According to rev-vdW-DF2//r2SCAN+rVV10, the reaction Hf(OCH3)2* + F* + Si(CH3)3(OCH3)(g) → Hf(OCH3)3* + SiF(CH3)3(g) at a top Hf atom (originally bonded to 5 F and 1 O) on amorphous HfO$_2$ with 6.7×10¹⁴ F atoms/cm² (surface unit cell of 1.19 nm²) (remark: not checked against measurements; one patch of a glass that a learned potential made; the surface is metastable, as it has a lower form) has a reaction energy of the ligand's uptake of -0.23 eV.